FeS [Cmme] (T = 600 K) was studied in r²SCAN+rVV10, where its median phonon group velocity (heat-carrying modes, minimum-κ direction) equals 1.3 km s⁻¹ and its median relaxation time τ of the heat carriers in the most thermally resistive direction equals 23 ps.
Within r²SCAN+U+rVV10, Mn5SnO12 [C2/m] (T = 300 K) is found to have a median phonon group velocity (heat-carrying modes, minimum-κ direction) of 1.5 km s⁻¹ and a median relaxation time τ of the heat carriers in the most thermally resistive direction of 35 ps.
KFe2Se3 [Cmcm] (at 300 K) was studied in DFT (r2SCAN), where its κ-weighted median phonon group velocity for transport along the most conductive direction equals 1.1 km s⁻¹ and its median phonon scattering time for heat-carrying modes in the direction of best heat conduction equals 1.9 ps.
Sr3AlP3 [Pnma] (T = 300 K) was studied in r²SCAN+rVV10, where its median phonon group velocity (heat-carrying modes, minimum-κ direction) equals 2.2 km s⁻¹ and its median relaxation time τ of the heat carriers in the most thermally resistive direction equals 18 ps.